Simulation summary

We ran r2SCAN+rVV10 on the reaction Hf(NEtMe)4 → Hf(NEtMe)3* + NEtMe* (dissociative adsorption) on bare α-Al2O3(0001) (1.37 nm² cell) and found that its length of the newly formed Hf-O bond in the product is 2.23 Å and its length of the newly formed N-Al bond in the product is 1.82 Å.